Computed values

Within r2SCAN meta-GGA, In3GaAl2N6 (P3m1) (+1.2% biaxial strain in the (0001) plane) is found to have a cell volume per atom of 13.3 Å^3/atom.
InGa3P3Sb (Pm) was studied in r2SCAN meta-GGA, where its E_form equals -0.33 eV per atom.